Simulation summary

Trimethylamine adsorbed on methylated amorphous SiO2 with 2.8 × 10¹⁴ Si-CH3/cm² and 1.4 × 10¹⁴ OH/cm² (SiOCH model) (surface cell area 1.45 nm²) was studied in r2SCAN+rVV10 (remark: one patch of a glass that a learned potential made; the slab may have a lower form), where its shortest distance from the molecule's N to the surface's H equals 1.62 Å and its net Bader charge of the adsorbed molecule equals 0.09 e.